Calculated properties

| Crystal | Space group | Case | Method | Remark | Result |
|---|---|---|---|---|---|
| Mo3CuAl2 | Amm2 | - | optB88-vdW | - | electronic DOS in a window of about ±0.2 eV centered on the Fermi energy 0.778 states/eV per atom |
| AgLa | Pm-3m | on the lattice of MgLa | DFT-PBEsol | - | electronic DOS in a window of about ±0.2 eV centered on the Fermi energy 1.127 states/eV per atom; mean Fermi velocity ⟨v_F⟩ 4.175 10⁵ m/s |
| trichromium silicide | Pm-3n | - | DFT-PBEsol | - | electronic DOS in a window of about ±0.2 eV centered on the Fermi energy 0.667 states/eV per atom |
| MgScAu2 intermetallic | Fm-3m | - | HSE12 | - | electronic DOS in a window of about ±0.2 eV centered on the Fermi energy 0.395 states/eV per atom; mean Fermi velocity ⟨v_F⟩ 9.380 10⁵ m/s |
| Ti3Zr intermetallic | Pmm2 | - | HISS+SOC | - | electronic DOS in a window of about ±0.2 eV centered on the Fermi energy 0.546 states/eV per atom; mean Fermi velocity ⟨v_F⟩ 4.321 10⁵ m/s |
| Zr3FeO (zirconium iron oxide) | Pm-3m | in the Zr3TiO lattice | AM05+SOC | - | electronic DOS in a window of about ±0.2 eV centered on the Fermi energy 1.010 states/eV per atom; maximum site-projected spin moment 2.728 Bohr magnetons; magnitude of the largest atomic orbital magnetic moment 0.096 Bohr magnetons |
| Ba2Ga intermetallic | I4/mmm | - | DFT-r2SCAN | - | electronic DOS in a window of about ±0.2 eV centered on the Fermi energy 0.706 states/eV per atom; mean Fermi velocity ⟨v_F⟩ 5.091 10⁵ m/s |
| Y4Au3Zn intermetallic | P4/mmm | - | vdW-DF3-opt1 | - | electronic DOS in a window of about ±0.2 eV centered on the Fermi energy 0.641 states/eV per atom |
| ZrTiSe4 (zirconium titanium selenide) | P2/m | - | rVV10 | - | electronic DOS in a window of about ±0.2 eV centered on the Fermi energy 0.211 states/eV per atom |
| trigonal BaSi2 | P-3m1 | - | r²SCAN+rVV10+SOC | - | electronic DOS in a window of about ±0.2 eV centered on the Fermi energy 0.299 states/eV per atom; mean Fermi velocity ⟨v_F⟩ 5.724 10⁵ m/s |
| TaIrAu intermetallic | Imm2 | - | optB86b-vdW | - | electronic DOS in a window of about ±0.2 eV centered on the Fermi energy 0.502 states/eV per atom; mean Fermi velocity ⟨v_F⟩ 4.683 10⁵ m/s |
| Ta2Nb2CN | P-3m1 | - | DFT-r2SCAN | - | electronic DOS in a window of about ±0.2 eV centered on the Fermi energy 0.375 states/eV per atom; unscreened plasma energy averaged over polarisation directions 5.230 eV; in-plane Drude plasma frequency 4.946 eV; intraband plasma energy for polarisation parallel to the c axis 5.757 eV; orientationally averaged ρλ figure of merit 11.76 10⁻¹⁶ Ω m²; basal-plane ρλ 12.79 10⁻¹⁶ Ω m² |
| Ta3Zr3CN2 | P3m1 | - | BLYP | - | electronic DOS in a window of about ±0.2 eV centered on the Fermi energy 0.599 states/eV per atom |
| Zn2CoSn intermetallic | P63/mmc | - | mTASK | - | electronic DOS in a window of about ±0.2 eV centered on the Fermi energy 0.313 states/eV per atom |
| Cd2Cu2SiGe | P-6m2 | - | PBEsol+U | - | electronic DOS in a window of about ±0.2 eV centered on the Fermi energy 0.384 states/eV per atom |
| CoGa | P213 | - | DFT-r2SCAN | - | electronic DOS in a window of about ±0.2 eV centered on the Fermi energy 0.776 states/eV per atom; spin polarization P close to the Fermi level -56.33 %; maximum site-projected spin moment 1.127 Bohr magnetons |
| BaAs3 | C2/m | +1.6% biaxial strain in the (001) plane | DFT-PBEsol | - | electronic DOS in a window of about ±0.2 eV centered on the Fermi energy 0.107 states/eV per atom; elastic strain energy 2.989 meV/atom; mean in-plane normal stress in the tension-positive convention 1.129 GPa |
| V4W intermetallic | R-3m | at 12 GPa | DFT-HSE06 | - | electronic DOS in a window of about ±0.2 eV centered on the Fermi energy 1.036 states/eV per atom |
| C15 TiCr2 | - | shear strain of +1.12% between the [001] and [110] directions | DFT-r2SCAN | - | electronic DOS in a window of about ±0.2 eV centered on the Fermi energy 0.482 states/eV per atom; elastic strain energy 0.460 meV/atom; shearing stress (τ) 0.973 GPa |
| Ti2Ta | Cmcm | - | OFR2 | - | electronic DOS in a window of about ±0.2 eV centered on the Fermi energy 1.258 states/eV per atom |
| NiSi2P3 | Imm2 | +2% uniaxial strain along [100] | DFT-r2SCAN | - | electronic DOS in a window of about ±0.2 eV centered on the Fermi energy 0.253 states/eV per atom; elastic strain energy 3.315 meV/atom; uniaxial stress (tension positive) 2.870 GPa |
| L10 InMg | - | - | TPSS | - | electronic DOS in a window of about ±0.2 eV centered on the Fermi energy 0.397 states/eV per atom |
| BaMgGe (barium magnesium germanide) | P4/nmm | - | AM05 | - | electronic DOS in a window of about ±0.2 eV centered on the Fermi energy 0.110 states/eV per atom |
| LaIr2Al2B | P4/mmm | - | DFT-r2SCAN | - | electronic DOS in a window of about ±0.2 eV centered on the Fermi energy 0.625 states/eV per atom; unscreened plasma energy averaged over polarisation directions 3.570 eV; in-plane Drude plasma frequency 3.687 eV; intraband plasma energy for polarisation parallel to the c axis 3.323 eV; orientationally averaged ρλ figure of merit 17.82 10⁻¹⁶ Ω m²; basal-plane ρλ 16.50 10⁻¹⁶ Ω m² |
| CdSnO2 | I-42d | - | DFT (LDA) | - | electronic DOS in a window of about ±0.2 eV centered on the Fermi energy 0.164 states/eV per atom |
| TiMo2Se6 (titanium molybdenum selenide) | P3m1 | -1% isotropic strain within the (0001) plane | r²SCAN+D3(BJ) | - | electronic DOS in a window of about ±0.2 eV centered on the Fermi energy 0.140 states/eV per atom; elastic strain energy 2.721 meV/atom; mean in-plane normal stress in the tension-positive convention -2.151 GPa |
| BaCaZn2Si2 | P-3m1 | - | LAK | - | electronic DOS in a window of about ±0.2 eV centered on the Fermi energy 0.165 states/eV per atom |
| NbNi4Ga | C2/m | +2% biaxial strain in the (010) plane, other dimensions held | DFT-r2SCAN | - | electronic DOS in a window of about ±0.2 eV centered on the Fermi energy 0.705 states/eV per atom; elastic strain energy 12.09 meV/atom; mean in-plane normal stress in the tension-positive convention 7.484 GPa |
| Sr2PdPtCd6 | Amm2 | - | DFT-r2SCAN | doubtful | electronic DOS in a window of about ±0.2 eV centered on the Fermi energy 0.470 states/eV per atom |
| CaPt3B (calcium platinum boride) | P4mm | - | DFT-r2SCAN | - | electronic DOS in a window of about ±0.2 eV centered on the Fermi energy 0.319 states/eV per atom; unscreened plasma energy averaged over polarisation directions 4.683 eV; in-plane Drude plasma frequency 4.555 eV; intraband plasma energy for polarisation parallel to the c axis 4.929 eV; orientationally averaged ρλ figure of merit 15.08 10⁻¹⁶ Ω m²; basal-plane ρλ 16.74 10⁻¹⁶ Ω m² |
| TiMo2 intermetallic | Cmmm | in the TiNb2 lattice | DFT-HSE06 | - | electronic DOS in a window of about ±0.2 eV centered on the Fermi energy 1.034 states/eV per atom |
| TiNb2CN2 | P-3m1 | - | DFT-PBEsol | - | electronic DOS in a window of about ±0.2 eV centered on the Fermi energy 0.432 states/eV per atom; Hill shear modulus 194.0 GPa; isotropic Young's modulus in the Voigt–Reuss–Hill (VRH) scheme 482.1 GPa; single-crystal elastic constant C11 561.6 GPa; single-crystal elastic constant C12 163.2 GPa; single-crystal elastic constant C13 211.5 GPa |